compound & symmetry & method & result \\
\hline
RuCrBa$_{2}$O$_{6}$ & P$\bar{3}$m1 & r²SCAN & net magnetic moment μ 0.00 μB/atom \\
AlMo3N5 & Pmm2 & r²SCAN & computed energy band gap 0.00 eV \\
Ba3Os2C4 & Cmmm & r²SCAN & net magnetic moment μ 0.00 μB/atom \\
PdCo$_{2}$Sb$_{2}$ & Immm & r²SCAN & bulk modulus B$_{0}$ 86 GPa \\